Computed values

According to rigid-ion Morse (force field), MgZn6O7 (space group R3m) (+3% biaxial strain in the (0001) plane, other dimensions held) has an energy relative to the unstrained cell of 20.57 meV/atom and a mean in-plane stress, positive in tension of 8.717 GPa.